Computed values

Calculations on a Zr atom occupying an Al lattice site in α-aluminum(III) oxide (R-3c) (neutral, 1 unpaired electron) with PBEsol (partly with r²SCAN force constants) + T-matrix (remark: not checked against measurements; leaves out scattering by the defect's spin or reorientation; sensitive to a small gap between the defect's levels) yield a lowest phonon scattering resonance frequency (sharp or broad) from phase-shift analysis of 4.0 THz.
Calculations on a Ta interstitial defect in elemental silicon (charge +2, 3 unpaired electrons) with HSE06 (partly with r²SCAN force constants) + T-matrix (remark: not checked against measurements; leaves out scattering by the defect's spin or reorientation) yield a lowest phonon scattering resonance frequency (sharp or broad) from phase-shift analysis of 5.2 THz.
Calculations on a Cu interstitial defect in 4H-carborundum (4H polytype, charge +1) with r²SCAN + T-matrix (remark: not checked against measurements; the defect's scattering is probably a little low; a charged defect's resonance can depend on the cell's size) yield a lowest phonon scattering resonance frequency (sharp or broad) from phase-shift analysis of 4.8 THz.
With HSE06 (partly with r²SCAN force constants) + T-matrix, we obtain for the nitrogen monovacancy (V_N) in indium mononitride (charge +3) (remark: not checked against measurements; the defect's scattering is probably a little low; a charged defect's resonance can depend on the cell's size; a lower structure may have been missed; this charge state may not be the stable one) a lowest phonon scattering resonance frequency (sharp or broad) from phase-shift analysis of 1.9 THz.
Calculations on a Cr atom occupying an In lattice site in indium monoarsenide (charge +1, 2 unpaired electrons) with PBEsol (partly with r²SCAN force constants) + T-matrix (remark: not checked against measurements; the defect's scattering is probably a little low; a charged defect's resonance can depend on the cell's size; leaves out scattering by the defect's spin or reorientation; the host's gap nearly or wholly closes in this functional; sensitive to a small gap between the defect's levels) yield a lowest phonon scattering resonance frequency (sharp or broad) from phase-shift analysis of 2.2 THz.
With PBEsol (partly with r²SCAN force constants) + T-matrix, we obtain for interstitial Na in wurtzite AlN (P63mc) (charge +1) (remark: not checked against measurements; the defect's scattering is probably a little low; a charged defect's resonance can depend on the cell's size) a lowest phonon scattering resonance frequency (sharp or broad) from phase-shift analysis of 6.7 THz.
Calculations on a N atom occupying an O lattice site in argutite (germanium(IV) oxide) (neutral, 1 unpaired electron) with r²SCAN + T-matrix (remark: not checked against measurements; leaves out scattering by the defect's spin or reorientation) yield a lowest phonon scattering resonance frequency (sharp or broad) from phase-shift analysis of 11 THz.
Calculations on interstitial B in diamond-cubic Ge (Fd-3m) (charge -1) with HSE06 (partly with r²SCAN force constants) + T-matrix (remark: not checked against measurements; rough, as its electronic state depends on the k-points) yield a lowest phonon scattering resonance frequency (sharp or broad) from phase-shift analysis of 1.7 THz.
Calculations on a substitutional Bi atom in cubic diamond (carbon) (neutral, 1 unpaired electron) with r²SCAN + T-matrix (remark: not checked against measurements; leaves out scattering by the defect's spin or reorientation) yield a lowest phonon scattering resonance frequency (sharp or broad) from phase-shift analysis of 3.7 THz.
Calculations on a Mo interstitial defect in zinc blende boron monoarsenide (neutral) with HSE06 (partly with r²SCAN force constants) + T-matrix (remark: not checked against measurements; from a small supercell, whose images affect the defect strongly) yield a lowest phonon scattering resonance frequency (sharp or broad) from phase-shift analysis of 3.0 THz.
With PBEsol (partly with r²SCAN force constants) + T-matrix, we obtain for an As interstitial defect in c-boron monophosphide (charge -1) (remark: not checked against measurements; from a small supercell, whose images affect the defect strongly) a lowest phonon scattering resonance frequency (sharp or broad) from phase-shift analysis of 3.9 THz.
With PBEsol (partly with r²SCAN force constants) + T-matrix, we obtain for a S atom occupying an O lattice site in corundum-type gallium sesquioxide (neutral) (remark: not checked against measurements) a lowest phonon scattering resonance frequency (sharp or broad) from phase-shift analysis of 3.1 THz.
With PBEsol (partly with r²SCAN force constants) + T-matrix, we obtain for an Er atom occupying a Zn lattice site in IGZO (R3m) (ordered model, charge +1) (remark: not checked against measurements; the defect's scattering is probably a little low; a charged defect's resonance can depend on the cell's size; the real, disordered material conducts heat much less well) a lowest phonon scattering resonance frequency (sharp or broad) from phase-shift analysis of 2.3 THz.
With r²SCAN + T-matrix, we obtain for an As atom occupying a Si lattice site in beta-trisilicon tetranitride (P6<sub>3</sub>/m) (charge -1, As relaxed off the site, like an interstitial beside a vacancy) (remark: not checked against measurements; the defect's scattering is probably a little low; a charged defect's resonance can depend on the cell's size; this method makes the pure crystal's conductivity far too high) a lowest phonon scattering resonance frequency (sharp or broad) from phase-shift analysis of 4.3 THz.
Calculations on an Au atom occupying an In lattice site in indium monophosphide (charge -2) with HSE06 (partly with r²SCAN force constants) + T-matrix (remark: not checked against measurements; the defect's scattering is probably a little low; a charged defect's resonance can depend on the cell's size) yield a lowest phonon scattering resonance frequency (sharp or broad) from phase-shift analysis of 1.3 THz.